compound; system; functional; remark; segregation energy from a substitutional site in bulk Cu (negative if bound) [eV]
solute Bi atom at the [1-10] symmetric tilt CSL boundary Σ19(331) in FCC Cu; solute on a boundary-plane Cu site, areal density one per 1.11 nm²; r2SCAN; this method missed its lab check; -0.94